DFT results

With RPBE ΔSCF on r2SCAN+rVV10 geometries, we obtain for a surface W atom (bonded to 10 W, and to C of the adsorbate; level with the adsorbate-free surface's top heavy atom; one of 2 alike) beside reacted GaMe3 (split into CH3Ga (on W) and 2 × CH3 (on W)) on bare W(110) (coverage 0.88 per nm²) (remark: its lab check passed, but had no case like this; other products may be lower) a W 4f7/2 core-electron binding energy (CEBE) from E_F on a scale anchored to one measured line of 31.21 eV and a W 4f7/2 chemical shift referenced to the substrate's own W 4f7/2 line of -0.18 eV.
With scalar-relativistic CCSD(T), we obtain for an isolated pair of neutral In atoms (lowest electronic state found, relative to the separate atoms) (remark: not checked against measurements) a two-body interaction energy at 0.9 Å separation of 427.6 eV, a two-body interaction energy at 1 Å separation of 278.5 eV, a two-body interaction energy at 1.1 Å separation of 183.4 eV, a two-body interaction energy at 1.2 Å separation of 118.1 eV, a two-body interaction energy at 1.3 Å separation of 75.86 eV and a two-body interaction energy at 1.4 Å separation of 49.00 eV.
Calculations on the reaction 2 RuCl4(g) + 3 SiHCl3(g) + 7 H2(g) → Ru2Si3(s) + 17 HCl(g) with ωB97M(2) with measured sublimation enthalpies and rev-vdW-DF2's formation energy of the solid (remark: the same calculation in ωB97M-V missed its lab check) yield a change in enthalpy on reaction, ΔH, at 298 K of -1.66 eV.
Calculations on Al(CH3CH(CH2)CH3)2(CH3) adsorbed on Al-terminated Al3Ti(110) with detailed balance with unit sticking on rev-vdW-DF2 (remark: this method missed its lab check on binding energies; some starts fell apart, so it may be short-lived) yield a base-10 logarithm of the desorption rate constant in s⁻¹ at 200 °C of 8.8, a base-10 logarithm of the desorption rate constant in s⁻¹ at 300 °C of 10.6 and a base-10 logarithm of the desorption rate constant in s⁻¹ at 400 °C of 11.8.
With r2SCAN+rVV10, we obtain for GaN(0001) with every outermost Ga singly capped (OH:H2O = 3:1), after adsorptive uptake of 1.9 HF nm⁻² (1.05 nm² cell) (remark: the polar slab has an unscreened field; the starting surface has a lower form) an E_vac(modified) − E_vac(unmodified), each relative to the potential deep in the slab of 0.48 eV.
With PBEsol ΔSCF on r2SCAN+rVV10 geometries, we obtain for a C atom (in C6H18HfN3; bonded to 3 H and N; one of 6 alike) of the adsorbed product of the step O-H* + Hf(NMe2)4 → O-Hf(NMe2)3* + HNMe2 on Si0.5Ge0.5(100), with OH on each dimer's Si and H on its Ge, on alternate sides of the row (coverage 0.82 per nm²) (remark: not checked against measurements; one random arrangement of the alloy; the product may have lower forms) a ΔE_B(C 1s) vs. C bonded to 3 H and 1 N in Hf(NMe2)4(g) of -0.67 eV.
Calculations on AlMe3 adsorbed on chlorinated monoclinic HfO2(-111), with 2.3 terminal Cl and 6.9 bridging Cl per nm² (coverage 0.76 per nm², intact) with r2SCAN+rVV10 yield a length of the shortest adsorbate-to-surface Al-Cl bond of 2.59 Å and a largest change in d(Al–C) from the free to the adsorbed molecule of 0.019 Å.
Calculations on L21 GaNi2Ta (r2SCAN structure) with r2SCAN + Boltzmann transport with a constant mean free path (remark: this method missed its lab check; the lattice has imaginary phonons at 295 K in one or more functionals) yield a Hall carrier density at 295 K from the absolute value of the average Hall coefficient of 2.17 ×10²² cm⁻³ and a 295 K Hall mobility per nm of MFP of 2.34 cm2/V·s.
With G0W0 from r2SCAN + r2SCAN relaxation energies, we obtain for Ge on Al's site in α-Al2O3 (R-3c) (remark: a charge may not be stable; the host's gap may be too narrow; not converged with the cell's size; not checked against measurements) a double acceptor level (-/2-) above E_v of 8.98 eV.
With r2SCAN+rVV10, we obtain for lutetium-doped wurtzite Ga0.75Sc0.25N (16.7% of cation sites) (stress-free, one quasi-random Ga28Sc12Lu8N48 cell, uniform polarization reversal through the layered hexagonal structure) (remark: not checked against measurements) an energy barrier for polarization reversal of 154.1 meV per formula unit, an energy of the switched state relative to the initial state, with the dopant sites unchanged of -1.0 meV per formula unit and a spontaneous polarization P_s (half the switched charge along c) of 106.3 μC/cm².
Calculations on an O atom (bonded to 2 In and 1 Zn; 2.97 Å from the defect) at an O vacancy (charge 0; the missing O was bonded to 2 Ga and 1 Zn; nearest metals Ga at 1.4 Å, Zn at 1.4 Å, Ga at 2.1 Å, Zn at 3.5 Å and Zn at 3.6 Å) in a-InGaZnO4 (cooling rate 3 K/ps) with r2SCAN meta-GGA (remark: not checked against measurements; a learned potential made the glass; with the core hole its sign may differ) yield an initial-state contribution to the O 1s binding energy shift from the average over O atoms in the defect-free film of -0.63 eV and a defect-induced initial-state shift in the O 1s binding energy of the same atom of -0.03 eV.
With transition-state theory on optB88-vdW//r2SCAN+rVV10, we obtain for the reaction N-H* + SiMe3(NHSiMe3) → N-SiMe3* + SiMe3(NH2) (SiMe3(NHSiMe3) = hexamethyldisilazane) on a-Si3N4 surface bearing 4.3 NH2 groups and 4.3 NH groups per nm² (1.16 nm² cell, gas at 10 Pa) (remark: not checked against measurements; its edge-sharing tetrahedra may be unusually reactive; one patch of a glass that a learned potential made; the slab has a lower form) an Arrhenius-form activation energy for release of the gaseous product from the surface at 250 °C of 0.84 eV and a decadic logarithm of the rate constant for release of the gaseous product from the surface in s⁻¹ at 250 °C of 10.2.